Simulation summary

## Cd1 Ni1 Sm4 (space group No. 216)
DFT-r2SCAN results
theoretical density: 7.96 g/cm^3
N(E$_{F}$): 0.74 per eV per atom